Calculated properties

PBE+D3(BJ) run on Cd2SeTe (P3m1) finished: mean atomic volume = 31.2 Å^3/atom